## ScAl₇N₈ (Cm), Ru interstitial, ordered phase of the alloy
HSE06 results
remark: a lower state may be missing; not converged with the cell's size; less sure for a partly filled d or f shell; a charge may not be stable; the host's gap may be too narrow; this method missed its lab check
trap level Et − Ev (0/-1): 3.61 eV
trap depth Ec − Et (0/-1): 1.77 eV

## anatase titanium dioxide (I4₁/amd), Co interstitial
r²SCAN with HSE06 band edges results
remark: a lower state may be missing; less sure for a partly filled d or f shell; the host's gap is unsure
trap level Et − Ev (+4/+3): 1.11 eV
trap depth Ec − Et (+4/+3): 2.52 eV
trap level Et − Ev (+3/+2): 2.11 eV
trap depth Ec − Et (+3/+2): 1.52 eV
trap level Et − Ev (+2/+1): 3.02 eV
trap depth Ec − Et (+2/+1): 0.61 eV

## an adatom of O on free-standing monolayer PdSe2 (pentagonal)
rev-vdW-DF2 results
remark: such values missed their lab check
trap level Et − Ev (0/-1): 1.81 eV
trap depth Ec − Et (0/-1): -0.42 eV
(0/-1) transition level referenced to vacuum: -3.78 eV

## diamond cubic Si (Fd-3m), C on Si's site next to interstitial H, net spin 0 μB at charge +1 and 1 μB at charge 0
HSE06 results
trap level Et − Ev (+1/0): 0.23 eV
trap depth Ec − Et (+1/0): 0.91 eV

## a-In-Ga-Zn-O (In:Ga:Zn = 1:3:6) containing an O_i defect, at a site where it rests at charge 0 as a peroxide ion, with O bonded to Zn at 2.04 Å, In at 2.27 Å, Zn at 2.34 Å, and O bonded to Zn at 1.99 Å, Zn at 2.12 Å
HSE06 results
remark: a learned potential made the glass; not checked against measurements, and a related check on crystals missed; one site in one model
trap level Et − Ev (0/-2): 1.46 eV

## HfZrO₄ (HZO) (P2₁), P incorporated on the O sublattice, ordered alloy, 2a site coordinated by 2 Zr, 1 Hf and 1 O at an average distance of 2.21 Å
G0W0 from r²SCAN + r²SCAN relaxation energies results
remark: the host's gap may be too narrow; not converged with the cell's size; not checked against measurements
trap level Et − Ev (+3/+1): 2.86 eV
trap level Et − Ev (+1/-1): 3.34 eV

## 4H-silicon carbide, pair made of Mg incorporated on the Si sublattice and a C vacancy defect, Si_h–C_k site pair, total magnetization 1 μ_B (q = +1) and 0 μ_B (q = 0)
r²SCAN results
remark: this method missed its lab check
trap level Et − Ev (+1/0): 0.08 eV
trap depth Ec − Et (+1/0): 2.53 eV

## freestanding monolayer 2H-MoTe₂ with OH at the Te site
r²SCAN+rVV10 with spin–orbit coupling results
remark: the same atoms are lower as another defect; such values missed their lab check
trap level Et − Ev (+1/0): 0.62 eV
trap depth Ec − Et (+1/0): 0.42 eV
(+1/0) transition level referenced to vacuum: -4.33 eV
trap level Et − Ev (0/-1): 1.07 eV
trap depth Ec − Et (0/-1): -0.03 eV
(0/-1) transition level referenced to vacuum: -3.88 eV